Simulation summary

optB86b-vdW on r2SCAN geometries predicts that vacancy-mediated manganese diffusion in scandium trialuminide (Pm-3m, No. 221) (on Al's site, paired with a vacancy of Al) has a Mn magnetic moment at the saddle point of 3.20 μ_B.
optB86b-vdW on r2SCAN geometries gives vacancy-mediated manganese diffusion in tungsten monocarbide (P-6m2, No. 187) (on W's site, paired with a vacancy of W) a Mn magnetic moment at the saddle point of 0.9 μ_B.
r2SCAN+rVV10 on rescaled PBEsol geometries predicts that the Mn impurity on the (111) surface of copper (Fm-3m, No. 225) (unreconstructed, with the B step (close-packed, with a triangular microfacet), on the vicinal (332) surface with terraces 11.7 Å wide, one Mn per 7.6 Å of step, with Mn in place of a top-layer Cu atom at the step's foot) has a Mn site moment, m(Mn) of 3.9 μ_B.